Computed values

PBEsol gives a (112̄0)-oriented trigonal ordered GaP₀.₅Sb₀.₅ surface (#156) (8.1 Å slab) a mean nearest-neighbour (NN) spacing of 2.404 Å, a geometric slab thickness excluding atomic radii of 7.179 Å and a shortest interatomic distance of 2.306 Å. rVV10 predicts that a sheet of CoC2N2S2 (C2/m) (2 layers) has a mean nearest-neighbour (NN) spacing of 1.410 Å, a thickness between the outermost atoms of 8.761 Å and a mean interlayer distance of 5.733 Å. PBEsol predicts that a (0001)-oriented rhombohedral Sc₂O₃ surface (#167) (4.7 Å slab) has a mean nearest-neighbour (NN) spacing of 1.946 Å, a geometric slab thickness excluding atomic radii of 3.401 Å and a shortest interatomic distance of 1.909 Å. PBE gives a (100)-oriented orthorhombic FeSbAs surface (#31) (7.6 Å slab) (remark: doubtful) a mean nearest-neighbour (NN) spacing of 2.374 Å, a geometric slab thickness excluding atomic radii of 6.244 Å and a shortest interatomic distance of 2.268 Å. PBEsol predicts that a (112̄0)-oriented trigonal TaWMoP₃ surface (#156) (4.8 Å slab) has a mean nearest-neighbour (NN) spacing of 2.419 Å, a geometric slab thickness excluding atomic radii of 3.725 Å and a shortest interatomic distance of 2.331 Å. PBE predicts that the (010) surface of GeSiO4 (Cc) (13.3 Å film) has a mean nearest-neighbour (NN) spacing of 1.657 Å, a geometric slab thickness excluding atomic radii of 10.47 Å and a shortest interatomic distance of 1.577 Å. PBEsol gives a two-dimensional crystal of SiAs a mean nearest-neighbour (NN) spacing of 2.358 Å, a thickness between the outermost atoms of 4.848 Å and a mean interatomic distance between arsenic and its 3 nearest neighbouring atoms of 2.390 Å. PBE+D3(BJ) gives a two-dimensional crystal of monoclinic SnPtSe₄ (#12) (1L nanosheet) a mean nearest-neighbour (NN) spacing of 2.559 Å, a thickness between the outermost atoms of 3.038 Å, an a of 3.770 Å and a lattice parameter b of 6.514 Å.